DFT results

elementary step CCCHCCF* → CCCHCC* + F* on the Al/Cu-terminated θ-CuAl2(101) surface; rev-vdW-DF2 (remark: this method missed its lab check); activation energy (Ea) relative to the adsorbed reactant state 0.43 eV